Computed values

HSE06 predicts that self-trapped holes (a peroxide at charge +2) in amorphous In-Ga-Zn oxide (In:Ga:Zn = 1:3:6) (on atoms within a few Å of an O site at the top of the valence band, originally bonded to Zn at 1.95 Å, Zn at 1.96 Å, Zn at 2.04 Å, Zn at 2.06 Å, Fermi level at the conduction band minimum, against the perfect film) (remark: a learned potential made the glass; not checked against measurements, and a related check on crystals missed; one site in one model) has an energy required to form the defect in charge state +2 of 4.35 eV.
rev-vdW-DF2 predicts that N(CH3)2 adsorbed on Rh(111) (remark: this method missed its lab check) has a formation energy relative to CH4(g), NH3(g) and H2(g) of 1.13 eV.
r2SCAN gives a substitutional chlorine impurity (Cl_O) in amorphous In-Ga-Zn-O of composition In:Ga:Zn = 1:4:1 (O site, originally CN = 3 with r(O–Ga) = 1.83, 1.92, 2.15 Å, EC − EF = 0, w.r.t. ½Cl2 and ½O2) (remark: a learned potential made the glass; not checked against measurements; one site in one model) an energy required to form the defect in charge state +1 of 1.86 eV.
r²SCAN+rVV10//rev-vdW-DF2 predicts that atomic Si adsorbed on Si-terminated NiSi2(111) (remark: the same calculation in rev-vdW-DF2 missed its lab check) has a reaction energy of formation from gaseous SiH4 and gaseous H2 of 0.02 eV.
optB88-vdW//rev-vdW-DF2 predicts that AlH(iPr-amd) adsorbed on Al-terminated θ-CuAl2(001) (iPr-amd: N,N'-diisopropylacetamidinate) (remark: the same calculation in rev-vdW-DF2 missed its lab check) has a formation energy referenced to solid Al and gas-phase CH4, NH3 and H2 of 4.29 eV.
RPBE//rev-vdW-DF2 gives cyclo[C(CH3)CH2CH2CHCH] adsorbate on the Si-terminated PtSi(011) facet (axes b < a < c) (remark: the same calculation in rev-vdW-DF2 missed its lab check) a reaction energy of formation from gaseous CH4 and gaseous H2 of 5.89 eV.
rev-vdW-DF2 gives SiF3/C49-TiSi2(021) (Si-terminated, a < c < b) (remark: this method missed its lab check) a formation energy relative to HF(g), SiH4(g) and H2(g) of -4.46 eV.
optB88-vdW//rev-vdW-DF2 gives CH2 adsorbed on Ni-terminated δ-Ni2Si(100) (axes b < a < c) (remark: the same calculation in rev-vdW-DF2 missed its lab check) a reaction energy of formation from gaseous CH4 and gaseous H2 of 1.01 eV.
HSE06 (relaxed in HSE06) predicts that a single O2 molecule in an interstitial position in amorphous 1:2 In-Ga oxide (void-adjacent site where it sits as triplet O2 in charge state 0, neither O bonded to a metal, EF at the CBM, relative to O2 gas) (remark: a learned potential made the glass; not checked against measurements, and a related check on crystals missed; without dispersion; one site in one model) has an energy required to form the defect in charge state 0 of 1.92 eV, an energy required to form the defect in charge state -1 of 0.42 eV and an energy required to form the defect in charge state -2 of -0.24 eV.
HISS predicts that a substitutional fluorine impurity (F_O) in amorphous InGaZnO4 prepared by melt quenching at 270 K/ps (O site coordinated by one Ga (1.87 Å), two Zn (2.03, 2.05 Å) and one In (2.26 Å) in the pristine host, Fermi level at CBM, relative to ½F2 and ½O2) (remark: a learned potential made the glass; not checked against measurements; one site in one model; includes a lasting rearrangement of the glass) has an energy required to form the defect in charge state +1 of -0.04 eV and an energy required to form the defect in charge state -1 of 0.09 eV.
HSE06 gives amorphous indium gallium zinc oxide (In:Ga:Zn = 2:3:1 in atomic ratio) with interstitial oxygen (at a site where it rests at charge 0 as a peroxide ion, with O bonded to Ga at 1.93 Å, In at 2.18 Å, In at 2.41 Å, and O bonded to Ga at 2.04 Å, Ga at 2.25 Å, Fermi level at the conduction band minimum, against ½O2) (remark: a learned potential made the glass; not checked against measurements, and a related check on crystals missed; a single hole may be bound too weakly; one site in one model) an energy required to form the defect in charge state -1 of 0.13 eV.
rev-vdW-DF2 predicts that the Al(CH3CH(CH2)CH3)2Cp adsorbate on the (111) face of Al3Sc terminated by aluminum and scandium (remark: this method missed its lab check) has a formation energy E_f with respect to Al(CH3CH(CH2)CH3)2Cp(g) of -1.58 eV and a formation energy (reference species: Al(s), CH4(g), H2(g)) of 9.31 eV.
rev-vdW-DF2 gives CH3N(CH2)CH3 adsorbed on Al/Ni-terminated NiAl(110) (remark: this method missed its lab check) a formation energy relative to CH4(g), NH3(g) and H2(g) of 2.40 eV.
rev-vdW-DF2 gives Ru(0001) with adsorbed CCHCHCCHC (remark: this method missed its lab check) a reaction energy of formation from gaseous CH4 and gaseous H2 of 5.24 eV.
r²SCAN+rVV10//rev-vdW-DF2 predicts that SiH3SiH2SiH2 adsorption on Ru/Si-terminated CsCl-type RuSi(110) (remark: the same calculation in rev-vdW-DF2 missed its lab check; an adsorbate has partly split) has a reaction energy of formation from gaseous SiH4 and gaseous H2 of -3.55 eV.
HSE06 (relaxed in HSE06) predicts that a single O2 molecule in an interstitial position in amorphous 1:2 Ga-Zn oxide (void-adjacent site where it sits as triplet O2 in charge state 0, neither O bonded to a metal, EF at the CBM, relative to O2 gas) (remark: a learned potential made the glass; not checked against measurements, and a related check on crystals missed; without dispersion; one site in one model; includes a lasting rearrangement of the glass) has an energy required to form the defect in charge state -1 of 0.61 eV.
RPBE//rev-vdW-DF2 predicts that CNH adsorbed on Si-terminated ZrSi2(021) (axes c < a < b) (remark: the same calculation in rev-vdW-DF2 missed its lab check) has a formation energy relative to CH4(g), NH3(g) and H2(g) of 2.60 eV.
r²SCAN+rVV10//rev-vdW-DF2 predicts that CCCHCHCCO adsorbed on Mo(111) (remark: the same calculation in rev-vdW-DF2 missed its lab check) has a formation energy relative to CH4(g), H2O(g) and H2(g) of 5.16 eV.
r²SCAN+rVV10//rev-vdW-DF2 predicts that Ir(CH2CHCCH2)Cp adsorbed on Ir(211) (remark: the same calculation in rev-vdW-DF2 missed its lab check) has a formation energy (reference species: Ir(s), CH4(g), H2(g)) of 7.07 eV.
DD-PBE0 gives amorphous indium gallium zinc oxide (In:Ga:Zn = 1:2:1 in atomic ratio) with interstitial oxygen (at a site where it rests at charge 0 as a peroxide ion, with O bonded to Ga at 1.89 Å, Zn at 2.09 Å, and O bonded to Zn at 2.03 Å, In at 2.16 Å, Fermi level at the conduction band minimum, against ½O2) (remark: a learned potential made the glass; not checked against measurements, and a related check on crystals missed; one site in one model) an energy required to form the defect in charge state 0 of 0.83 eV and an energy required to form the defect in charge state -2 of -2.31 eV.
HSE06 predicts that oxygen vacancy (V_O) close to the interface between amorphous Al2O3 and amorphous InGaZn4O7 (5.0 Å from interface 2 in a-InGaZn4O7, coordinated by 1 Ga, 3 In and 1 Zn, EF at the a-InGaZn4O7 VBM, chemical potential referenced to O2 molecules) (remark: one site in one model; not checked against measurements) has a formation energy of the +1 charge state of 0.82 eV and a formation energy of the 0 charge state of 3.11 eV.
r²SCAN+rVV10//rev-vdW-DF2 predicts that Co(0001) with adsorbed CH3CH(CH)NC(CH3)NCH(CH3)CH3 (remark: the same calculation in rev-vdW-DF2 missed its lab check) has a formation energy relative to CH4(g), NH3(g) and H2(g) of 7.05 eV.
RPBE//rev-vdW-DF2 gives cyclo[CH2CH2CHCHCH] adsorbed on Sc/Si-terminated ScSi(010) (axes c < a < b) (remark: the same calculation in rev-vdW-DF2 missed its lab check) a reaction energy of formation from gaseous CH4 and gaseous H2 of 5.55 eV.
r²SCAN+rVV10//rev-vdW-DF2 predicts that CH3NCH on the Hf/N-terminated (100) surface of HfN (remark: the same calculation in rev-vdW-DF2 missed its lab check; the program warned about an electronic state) has a formation energy relative to CH4(g), NH3(g) and H2(g) of 1.77 eV.